DFT results

compound & space group & case & functional & result \\
\hline
Nb$_{8}$Tl & No. 139 & - & r2SCAN meta-GGA & elastic stiffness c33 246.2 GPa; elastic stiffness c44 49.08 GPa; Hill-averaged Poisson ratio 0.401 \\
CoSiTa & No. 166 & - & r2SCAN meta-GGA & elastic stiffness c33 343.3 GPa; elastic stiffness c44 103.4 GPa; Hill-averaged Poisson ratio 0.282; longitudinal wave speed c$_{L}$ in a polycrystal 5.786 km s⁻¹; transverse sound velocity v$_{t}$ of the polycrystalline aggregate 3.190 km s⁻¹; Debye characteristic temperature from elastic data 428.5 K \\
Hf3GeO8 & I-42m & - & r2SCAN meta-GGA & elastic stiffness c33 356.7 GPa; elastic stiffness c44 16.29 GPa; Hill-averaged Poisson ratio 0.393 \\
Ba$_{2}$O$_{4}$Zr & No. 139 & at the lattice parameters of Ba$_{2}$AlO$_{4}$ & DFT (PBEsol) & elastic stiffness c33 340.1 GPa; elastic stiffness c44 24.61 GPa; Hill-averaged Poisson ratio 0.369 \\
Hf3TiBi2As2 & P3m1 & - & r2SCAN meta-GGA & elastic stiffness c33 177.0 GPa; elastic stiffness c44 98.37 GPa; Hill-averaged Poisson ratio 0.272; longitudinal wave speed c$_{L}$ in a polycrystal 4.150 km s⁻¹; transverse sound velocity v$_{t}$ of the polycrystalline aggregate 2.322 km s⁻¹; Debye characteristic temperature from elastic data 275.5 K \\
Al$_{6}$IrNi$_{4}$Pt & No. 107 & - & r2SCAN meta-GGA & elastic stiffness c33 244.9 GPa; elastic stiffness c44 128.7 GPa; Hill-averaged Poisson ratio 0.344; longitudinal wave speed c$_{L}$ in a polycrystal 5.696 km s⁻¹; transverse sound velocity v$_{t}$ of the polycrystalline aggregate 2.777 km s⁻¹; Debye characteristic temperature from elastic data 399.6 K \\
ZnTiF$_{6}$ (zinc fluorotitanate) & No. 163 & - & DFT (PBEsol) & elastic stiffness c33 94.69 GPa; elastic stiffness c44 39.11 GPa; Hill-averaged Poisson ratio 0.120; longitudinal wave speed c$_{L}$ in a polycrystal 4.309 km s⁻¹; transverse sound velocity v$_{t}$ of the polycrystalline aggregate 2.831 km s⁻¹; Debye characteristic temperature from elastic data 397.1 K \\
Te$_{2}$Zr$_{3}$ & No. 139 & - & rev-vdW-DF2 & elastic stiffness c33 50.08 GPa; elastic stiffness c44 29.37 GPa; Hill-averaged Poisson ratio 0.205 \\
ordered Sn$_{0.0625}$Ge$_{0.125}$Si$_{0.8125}$ & No. 111 & - & DFT (PBEsol) & elastic stiffness c33 141.7 GPa; elastic stiffness c44 67.78 GPa; Hill-averaged Poisson ratio 0.231; theoretical Vickers hardness (H$_{v}$, empirical model) 8.479 GPa; longitudinal wave speed c$_{L}$ in a polycrystal 7.208 km s⁻¹; transverse sound velocity v$_{t}$ of the polycrystalline aggregate 4.261 km s⁻¹ \\
Cd$_{2}$PbSe$_{2}$Te & No. 156 & - & DFT (PBEsol) & elastic stiffness c33 87.99 GPa; elastic stiffness c44 31.19 GPa; Hill-averaged Poisson ratio 0.316; longitudinal wave speed c$_{L}$ in a polycrystal 3.496 km s⁻¹; transverse sound velocity v$_{t}$ of the polycrystalline aggregate 1.814 km s⁻¹; Debye characteristic temperature from elastic data 204.7 K \\
LaMgNi$_{2}$P$_{2}$ & No. 164 & - & r2SCAN meta-GGA & elastic stiffness c33 109.8 GPa; elastic stiffness c44 66.87 GPa; Hill-averaged Poisson ratio 0.287; longitudinal wave speed c$_{L}$ in a polycrystal 5.648 km s⁻¹; transverse sound velocity v$_{t}$ of the polycrystalline aggregate 3.084 km s⁻¹; Debye characteristic temperature from elastic data 406.3 K \\
Pd2Sn3 & P63/mmc & - & DFT (PBEsol) & elastic stiffness c33 172.7 GPa; elastic stiffness c44 39.56 GPa; Hill-averaged Poisson ratio 0.355; longitudinal wave speed c$_{L}$ in a polycrystal 4.052 km s⁻¹; transverse sound velocity v$_{t}$ of the polycrystalline aggregate 1.920 km s⁻¹; Debye characteristic temperature from elastic data 232.6 K \\
AlHf$_{5}$Zn$_{2}$ & No. 139 & at the lattice parameters of Ti$_{5}$Zn$_{2}$Al & DFT (PBEsol) & elastic stiffness c33 278.3 GPa; elastic stiffness c44 133.9 GPa; Hill-averaged Poisson ratio 0.340; longitudinal wave speed c$_{L}$ in a polycrystal 4.830 km s⁻¹; transverse sound velocity v$_{t}$ of the polycrystalline aggregate 2.379 km s⁻¹; Debye characteristic temperature from elastic data 319.1 K \\
Cu8Ru & I4/mmm & - & DFT (PBEsol) & elastic stiffness c33 213.8 GPa; elastic stiffness c44 93.76 GPa; Hill-averaged Poisson ratio 0.364; longitudinal wave speed c$_{L}$ in a polycrystal 5.134 km s⁻¹; transverse sound velocity v$_{t}$ of the polycrystalline aggregate 2.372 km s⁻¹; Debye characteristic temperature from elastic data 351.1 K \\
H$_{2}$S$_{2}$Sr & No. 164 & - & DFT-LDA & elastic stiffness c33 25.19 GPa; elastic stiffness c44 6.57 GPa; Hill-averaged Poisson ratio 0.345 \\
Ti5IrGa2 & I4/mmm & - & HSE06 hybrid DFT & elastic stiffness c33 196.3 GPa; elastic stiffness c44 101.2 GPa; Hill-averaged Poisson ratio 0.293; longitudinal wave speed c$_{L}$ in a polycrystal 5.752 km s⁻¹; transverse sound velocity v$_{t}$ of the polycrystalline aggregate 3.111 km s⁻¹; Debye characteristic temperature from elastic data 415.7 K \\
Al$_{5}$Co$_{4}$Ru & No. 123 & - & r2SCAN meta-GGA & elastic stiffness c33 362.4 GPa; elastic stiffness c44 152.1 GPa; Hill-averaged Poisson ratio 0.224; longitudinal wave speed c$_{L}$ in a polycrystal 7.555 km s⁻¹; transverse sound velocity v$_{t}$ of the polycrystalline aggregate 4.506 km s⁻¹; Debye characteristic temperature from elastic data 654.0 K \\
BiCu$_{2}$LaO$_{4}$ & No. 164 & at the lattice parameters of LaYCu$_{2}$O$_{4}$ & HSE06 hybrid DFT & elastic stiffness c33 238.6 GPa; elastic stiffness c44 4.25 GPa; Hill-averaged Poisson ratio 0.432 \\
CoGeSn$_{2}$Sr & No. 107 & - & r2SCAN meta-GGA & elastic stiffness c33 120.2 GPa; elastic stiffness c44 28.21 GPa; Hill-averaged Poisson ratio 0.302; longitudinal wave speed c$_{L}$ in a polycrystal 4.103 km s⁻¹; transverse sound velocity v$_{t}$ of the polycrystalline aggregate 2.185 km s⁻¹; Debye characteristic temperature from elastic data 257.9 K \\
Ir$_{5}$Pd & No. 123 & - & DFT (PBEsol) & elastic stiffness c33 524.8 GPa; elastic stiffness c44 216.9 GPa; Hill-averaged Poisson ratio 0.264; longitudinal wave speed c$_{L}$ in a polycrystal 5.376 km s⁻¹; transverse sound velocity v$_{t}$ of the polycrystalline aggregate 3.045 km s⁻¹; Debye characteristic temperature from elastic data 416.9 K \\
PtS$_{3}$SeW & No. 156 & - & rVV10 & elastic stiffness c33 43.30 GPa; elastic stiffness c44 18.23 GPa; Hill-averaged Poisson ratio 0.247 \\
Au$_{3}$BaNi$_{2}$ & No. 191 & - & r2SCAN meta-GGA & elastic stiffness c33 185.6 GPa; elastic stiffness c44 56.00 GPa; Hill-averaged Poisson ratio 0.333; longitudinal wave speed c$_{L}$ in a polycrystal 3.630 km s⁻¹; transverse sound velocity v$_{t}$ of the polycrystalline aggregate 1.815 km s⁻¹; Debye characteristic temperature from elastic data 226.8 K \\
La$_{3}$Mg$_{4}$Y & No. 123 & at the lattice parameters of Sr$_{3}$Mg$_{4}$Y & DFT (PBEsol) & elastic stiffness c33 32.28 GPa; elastic stiffness c44 29.59 GPa; Hill-averaged Poisson ratio 0.213 \\
ordered Cd$_{0.375}$Zn$_{0.625}$S$_{0.75}$Te$_{0.25}$ & No. 156 & - & DFT (PBEsol) & elastic stiffness c33 114.2 GPa; elastic stiffness c44 19.14 GPa; Hill-averaged Poisson ratio 0.333; longitudinal wave speed c$_{L}$ in a polycrystal 4.338 km s⁻¹; transverse sound velocity v$_{t}$ of the polycrystalline aggregate 2.171 km s⁻¹; Debye characteristic temperature from elastic data 253.7 K \\
MoNb$_{2}$Si$_{2}$ & No. 127 & - & HSE06 hybrid DFT & elastic stiffness c33 322.4 GPa; elastic stiffness c44 162.4 GPa; Hill-averaged Poisson ratio 0.246; longitudinal wave speed c$_{L}$ in a polycrystal 7.433 km s⁻¹; transverse sound velocity v$_{t}$ of the polycrystalline aggregate 4.315 km s⁻¹; Debye characteristic temperature from elastic data 576.3 K \\
GeN$_{4}$Sc$_{2}$Zn & No. 121 & at the lattice parameters of ZnGa$_{2}$GeN$_{4}$ & DFT (PBEsol) & elastic stiffness c33 285.5 GPa; elastic stiffness c44 21.55 GPa; Hill-averaged Poisson ratio 0.450 \\
ordered CdSe$_{0.25}$Te$_{0.75}$ & No. 156 & at the lattice parameters of Cd$_{4}$STe$_{3}$ & DFT (PBEsol) & elastic stiffness c33 78.75 GPa; elastic stiffness c44 10.85 GPa; Hill-averaged Poisson ratio 0.378; longitudinal wave speed c$_{L}$ in a polycrystal 3.352 km s⁻¹; transverse sound velocity v$_{t}$ of the polycrystalline aggregate 1.484 km s⁻¹; Debye characteristic temperature from elastic data 157.4 K \\
Mn$_{2}$N (dimanganese nitride) & No. 194 & - & HSE06 hybrid DFT & elastic stiffness c33 732.6 GPa; elastic stiffness c44 207.3 GPa; Hill-averaged Poisson ratio 0.219; longitudinal wave speed c$_{L}$ in a polycrystal 8.660 km s⁻¹; transverse sound velocity v$_{t}$ of the polycrystalline aggregate 5.196 km s⁻¹; Debye characteristic temperature from elastic data 839.1 K \\
S$_{4}$SiZr & No. 141 & - & HSE06 hybrid DFT & elastic stiffness c33 238.7 GPa; elastic stiffness c44 51.47 GPa; Hill-averaged Poisson ratio 0.286; longitudinal wave speed c$_{L}$ in a polycrystal 6.721 km s⁻¹; transverse sound velocity v$_{t}$ of the polycrystalline aggregate 3.678 km s⁻¹; Debye characteristic temperature from elastic data 442.2 K \\
CdCl$_{6}$In$_{2}$Sr & No. 146 & at the lattice parameters of CaIn$_{2}$CdCl$_{6}$ & DFT (PBEsol) & elastic stiffness c33 22.37 GPa; elastic stiffness c44 6.70 GPa; Hill-averaged Poisson ratio 0.442; longitudinal wave speed c$_{L}$ in a polycrystal 2.924 km s⁻¹; transverse sound velocity v$_{t}$ of the polycrystalline aggregate 0.942 km s⁻¹; Debye characteristic temperature from elastic data 105.3 K \\
CsMg$_{4}$P$_{2}$Sb & No. 123 & - & r2SCAN meta-GGA & elastic stiffness c33 42.17 GPa; elastic stiffness c44 8.07 GPa; Hill-averaged Poisson ratio 0.252; longitudinal wave speed c$_{L}$ in a polycrystal 4.082 km s⁻¹; transverse sound velocity v$_{t}$ of the polycrystalline aggregate 2.351 km s⁻¹; Debye characteristic temperature from elastic data 256.9 K \\
LaInSeTe & R3m & - & DFT (PBEsol) & elastic stiffness c33 50.86 GPa; elastic stiffness c44 24.60 GPa; Hill-averaged Poisson ratio 0.273; longitudinal wave speed c$_{L}$ in a polycrystal 3.113 km s⁻¹; transverse sound velocity v$_{t}$ of the polycrystalline aggregate 1.740 km s⁻¹; Debye characteristic temperature from elastic data 180.3 K \\